First-principles data

We ran rev-vdW-DF2 on a 2D form of 2H-tin disulfide (#164) (number of layers: 2) and found that its cleavage energy Ecl is 0.29 J/m².

We ran PET-OMAD-S+D3(BJ) (machine-learned potential) on a 2D form of Bi3SbTe6 (#8) (number of layers: 3) and found that its cleavage energy Ecl is 0.74 J/m².